Formula; System; Method; Remark; Result
In-doped ZnO (P63mc, 2.08% of Zn sites substituted, 8.8×10²⁰ cm⁻³); neutral dopants arranged periodically, fixed undoped r2SCAN cell, without spin-orbit interaction; LAK on r2SCAN geometries; not checked against measurements; free-electron-to-donor ratio n/N_D 1
pristine W(110); "reaction Ta(NMe2)5 → Ta(NMe2)4* + NMe2* (Ta(NMe2)5 = pentakis(dimethylamido)tantalum) at a full inhibitor layer of (dimethylamino)trimethylsilane (bound by SiMe3(NMe2) → SiC5H14N* + ½ H2; 2.0 per nm²), less one molecule per cell,, 1.48 nm² supercell"; rev-vdW-DF2//r2SCAN+rVV10; "not checked against measurements; its electronic state is in doubt; the top may be a constrained point on the way into the layer"; surface reaction barrier starting from the adsorbed state 1.05 eV
the aqueous reaction CH3C(O)OOH + Si(GeH3)(OSiH3)3 → CH3COOH + Si(OGeH3)(OSiH3)3; undissociated molecules at 1 mol/L in pure water, no explicit solvent; LC-ωPBE-D3(BJ)/SMD//B3LYP-D4; checked against only a few measurements; reaction free energy at 25 °C -471.8 kJ/mol
HCOO adsorbed on Ru(0001) precovered with 0.6 cymene per nm²; 1.59 nm² cell, cymene: p-cymene; optB88-vdW//rev-vdW-DF2; "the same calculation in rev-vdW-DF2 missed its lab check on clean surfaces; the clean surface's cell may differ in width"; coverage-induced change in adsorption energy from the clean surface (positive if weaker) -0.05 eV
OSiO* → SiO* + O* on Al/Co-terminated CoAl(110); -; harmonic transition-state theory on r2SCAN+rVV10//rev-vdW-DF2; "the same calculation in rev-vdW-DF2 missed its lab check on barriers; the slab's lower magnetic state isn't used"; "log10(k_1/s⁻¹), forward step, T = 200 °C 10.0; log10(k_1/s⁻¹), forward step, T = 300 °C 10.5; log10(k_1/s⁻¹), forward step, T = 400 °C 10.9; log₁₀(k_−1/s⁻¹), reverse step, per site with θ = 1 for each reacting adsorbate, T = 300 °C 10.5"
Y_Hf–V_O pair at the 180° (010) DW in polar o-phase Hf0.5Zr0.5O2 (Pca2_1); with the tetragonal pattern reversed and the polar layers in register, which is locally Pbca, cations ordered in planes that alternate along c, charge +1, defect at (0, 0, 0) and (0.25, -0.25, -0.25) of the non-polar parent's cell, 3-fold O site, one defect per 53 Å² of wall; LDA on r2SCAN+rVV10 geometries; "not checked against measurements; the defect partly reverses its neighbours; the defect changes its form as the wall passes; a layer can be half reversed, so the wall's places are only nominal; the defect's form is only metastable; uncorrected for its images' field, which can attract the wall"; E_b to the domain wall (positive if attractive) -0.051 eV
reactant complex of the gas-phase reaction Al(CH3CH(CH3)O)(CH3)2 + HOSiH2OSiH2OH → Al(OSiH2OSiH2OH)(CH3)2 + CH3CH(CH3)OH; "singlet; second reactant: a molecular model of a pair of neighbouring silanols; surface modeled: silica"; ωB97X-D3(BJ); -; "entropy change from the isolated reactants at 298 K and 1 bar -221.8 J/(mol K); Al–O distance for the extra bond between the two reactants 1.98 Å; Al-O MBO (additional reactant–reactant bond) 0.48; net charge of the first reactant fragment from Hirshfeld population analysis -0.12 e"
underdense amorphous InGaZnO4 of density 5.24 g/cm³; "Zn atom (bonded to 4 O; 3.06 Å from the defect) at an O vacancy holding one H (charge -1; as H on metal; the missing O was bonded to 2 In and 2 Zn; nearest metals In at 1.7 Å, Zn at 1.8 Å, In at 2.1 Å, Zn at 2.3 Å and Ga at 3.4 Å)"; r²SCAN; "not checked against measurements; a learned potential made the glass; it may ionize in a larger cell; metals trap two of the electrons, and in HSE06 such forms are almost never as stable as charge +1; without the cell's charged background, about 0.2 eV higher per unit of positive charge; with the core hole its sign may differ"; "Zn 1s binding energy shift in the initial-state approximation, relative to the Zn mean in the pristine film -0.16 eV; Zn 1s BE shift (initial state only, same atom, defective minus pristine) -0.03 eV"